Task: estimate the r²SCAN on HSE06 geometries result for the (Al$_\text{Sn}$ + N$_\text{O}$) complex in tetragonal rutile stannic oxide (charge -1, spin 1/2, about C2v symmetry, nucleus: O with 3 Sn at 2.05 to 2.07 Å, 3.22 Å from the atom with the most spin, mean of 2 alike).
Answer: C$_Q$(¹⁷O) 6.07 MHz and site spin magnetisation (Voronoi-cell integration) -0.004 electrons

Q: What does harmonic transition-state theory on rev-vdW-DF2 give for the surface reaction CH$_3$CH$_2$I_ads → C$_2$H$_5$_ads + I_ads on Mo(110) with 2.9 × 10¹⁴ cm⁻² of preadsorbed (CH$_3$)$_3$CN (1.75 nm² cell) (remark: this method missed its lab check on clean surfaces' barriers)?
A: The log10 k$_{fwd}$ (s⁻¹) at 200 °C is 9.6, the log10 k$_{fwd}$ (s⁻¹) at 300 °C is 10.1, the log10 k$_{fwd}$ (s⁻¹) at 400 °C is 10.5 and the log10 k$_b$ (s⁻¹ per site, unit coverages) at 300 °C is -6.9.